AlWReO$_8$ (P3m1); r2SCAN; ρ$_{calc}$: 5.36 g/cm³; energy above the lowest-energy combination of other phases: 18 meV atom⁻¹; cohesive energy per atom: 6.07 eV per atom
BaCdZnF$_6$ (Cmcm); r2SCAN; ρ$_{calc}$: 5.67 g/cm³; energy above the lowest-energy combination of other phases: 41 meV atom⁻¹; cohesive energy per atom: 4.16 eV per atom